{"compound": "amorphous SiO2 slab bearing 4.1 OH per square nanometer of surface", "system": "band of the rock of CH3 bonded to N (the 3rd highest in wavenumber of 4 such; one mode per cell) at the reacting site after the step O-H* + O-Hf(C5H5)(NMe2)2* → (O)2Hf(C5H5)(NMe2)* + HNMe2 (earlier: HfCp(NMe2)3 binds at O-H and loses NMe2 as HNMe2), computational cell 1.5 nm² in area", "method": "rev-vdW-DF2", "remark": "such values missed their lab check in r2SCAN+rVV10; one small patch, and a learned potential made the glass; the product may have lower forms", "harmonic frequency [cm⁻¹]": 1076}
{"compound": "(2×1) reconstruction of clean Si(001)", "system": "band of the scissor of SiH2 bonded to Si (mixed with the scissor of SiH2 bonded to Ge and Si; one mode per cell) at the reacting site after the step Si2H6(g) → Si2H5* + H* (at the two atoms of one dimer (bare Si and bare Ge)), computational cell 2.4 nm² in area", "method": "rev-vdW-DF2", "remark": "the product may have lower forms", "harmonic frequency [cm⁻¹]": 865}
{"compound": "β-Si3N4(0001) with 6.0 NH2 and 6.0 NH per nm²", "system": "band of the antisymmetric N-H stretch of weakly hydrogen-bonded NH2 bonded to Si (2 modes per cell) at the reacting site after the step N-H* + Hf(MeCp)2Me(OMe) → N-Hf(MeCp)2(OMe)* + CH4, 1.5 nm² cell", "method": "PBEsol", "remark": "such values missed their lab check in r2SCAN+rVV10; the product may have lower forms", "intensity-weighted band center in the harmonic approximation [cm⁻¹]": 3490}
{"compound": "baddeleyite-type HfO2", "system": "N at an interstitial site adjacent to substitutional Si on the Hf site, charge +2, C1 symmetry, local vibrational mode: the highest of 4", "method": "RPBE at r²SCAN's lattice", "remark": "its lab check passed, but had no case like this", "harmonic vibrational frequency [cm⁻¹]": 1292}
{"compound": "H-covered 3C-SiC(001)-2×1", "system": "band of the bend of SiH bonded to two C and Si (the lower in wavenumber of 2 such; one mode per cell) at the reacting site after the step CH3(g) + H* → CH4(g) (at a surface Si atom), 1.5 nm² cell", "method": "r²SCAN+rVV10", "remark": "the product may have lower forms; less sure, as it couples to atoms that were held", "harmonic frequency [cm⁻¹]": 653, "harmonic wavenumber ν̃ of the deuterated analogue (D instead of H) [cm⁻¹]": 498}